Calculated properties

an anatase TiO2 supercell of 8 formula units with 1 Be substituting for Ti and 2 F for O (most stable arrangement identified, P1 cell fully relaxed at 0 GPa, ideal anatase axis convention with a ≤ b) was studied in LDA (remark: the same calculation in PBEsol on the r2SCAN+rVV10 structure missed its lab check), where its electronic dielectric constant along a equals 6.10, its relative permittivity at optical frequencies for E ∥ b equals 5.60 and its ε^∞_cc equals 5.47.
perovskite (SrTiO3)_4 containing 1 substitutional Zn at Sr positions (stress-free, space group Pm, pseudocubic axes a ≤ b ≤ c) was studied in LDA (remark: the same calculation in PBEsol on the r2SCAN+rVV10 structure missed its lab check), where its electronic dielectric constant along a equals 6.29, its relative permittivity at optical frequencies for E ∥ b equals 6.04 and its ε^∞_cc equals 5.52.
Within GGA-PBEsol, TiO2 (rutile phase, 8-f.u. supercell, 1 Ti replaced with Ge) ((001) epilayer with -2% strain along both in-plane directions, space group C2/m, axes as in undistorted rutile, ordered a ≤ b) (remark: the same calculation in PBEsol on the r2SCAN+rVV10 structure missed its lab check) is found to have an electronic dielectric constant along a of 6.99, a relative permittivity at optical frequencies for E ∥ b of 6.99 and an ε^∞_cc of 8.10.
Within PBEsol on r2SCAN+rVV10 geometries, rutile TiO2 with 1 La for Ti and 1 Ta for Ti in 8 formula units (lowest arrangement found, stress-free, space group P1, the ideal rutile cell's axes a ≤ b) (remark: this method missed its lab check; the rutile cell is partly reconstructed) is found to have an electronic dielectric constant along a of 5.35, a relative permittivity at optical frequencies for E ∥ b of 5.39 and an ε^∞_cc of 6.55.
rutile TiO2 with 4 Sc for Ti and 4 Sb for Ti in 8 formula units (lowest arrangement found, stress-free, space group Cmmm, the ideal rutile cell's axes a ≤ b) was studied in GGA-PBEsol (remark: the same calculation in PBEsol on the r2SCAN+rVV10 structure missed its lab check), where its electronic dielectric constant along a equals 4.43, its relative permittivity at optical frequencies for E ∥ b equals 4.43 and its ε^∞_cc equals 4.97.
BaZrO3 (perovskite) (unstressed I4/mcm structure, pseudo-cubic axes ordered a ≤ b ≤ c) was studied in PBEsol on r2SCAN+rVV10 geometries (remark: this method missed its lab check; its symmetry isn't settled), where its electronic dielectric constant along a equals 4.93, its relative permittivity at optical frequencies for E ∥ b equals 4.93 and its ε^∞_cc equals 4.95.
Within GGA-PBEsol, BaSnO3 (perovskite) ((001) film at +1% biaxial strain, space group Fmmm, pseudocubic axes a ≤ b) (remark: the same calculation in PBEsol on the r2SCAN+rVV10 structure missed its lab check; its symmetry isn't settled; the gap is narrow, which makes responses unsure) is found to have an electronic dielectric constant along a of 5.10, a relative permittivity at optical frequencies for E ∥ b of 5.13 and an ε^∞_cc of 5.08.
LaScO3 (perovskite) (Pnma (No. 62), unstressed, pseudo-cubic axes ordered a ≤ b ≤ c) was studied in PBEsol on r2SCAN+rVV10 geometries (remark: this method missed its lab check), where its electronic dielectric constant along a equals 4.99, its relative permittivity at optical frequencies for E ∥ b equals 5.13 and its ε^∞_cc equals 5.13.
SrTiO3 (perovskite) ((111) film clamped to the lattice of LaNiO3, space group C2/m, pseudocubic axes a ≤ b ≤ c) was studied in GGA-PBEsol (remark: the same calculation in PBEsol on the r2SCAN+rVV10 structure missed its lab check), where its electronic dielectric constant along a equals 6.26, its relative permittivity at optical frequencies for E ∥ b equals 6.35 and its ε^∞_cc equals 6.35.
Within GGA-PBEsol, TiO2 (anatase, 16 f.u. cell, 1 Hf in place of Ti) (sp. gr. P-4m2, zero applied stress, in the ideal anatase basis with b ≥ a) (remark: the same calculation in PBEsol on the r2SCAN+rVV10 structure missed its lab check) is found to have an electronic dielectric constant along a of 6.66, a relative permittivity at optical frequencies for E ∥ b of 6.66 and an ε^∞_cc of 6.10.
Within GGA-PBEsol, rutile TiO2 with 1 Zn for Ti and 1 W for Ti in 8 formula units (lowest arrangement found, stress-free, space group P1, the ideal rutile cell's axes a ≤ b) (remark: the same calculation in PBEsol on the r2SCAN+rVV10 structure missed its lab check; functionals give different space groups) is found to have an electronic dielectric constant along a of 6.86, a relative permittivity at optical frequencies for E ∥ b of 6.85 and an ε^∞_cc of 7.36.
Within PBEsol on r2SCAN+rVV10 geometries, rocksalt MgO with 8 Mg replaced by Be in a supercell of 16 formula units (one SQS realization, zero-stress geometry, s.g. P1, a ≤ b ≤ c in pseudocubic notation) (remark: this method missed its lab check; the rock-salt cell is probably only metastable) is found to have an electronic dielectric constant along a of 3.12, a relative permittivity at optical frequencies for E ∥ b of 3.16 and an ε^∞_cc of 3.13.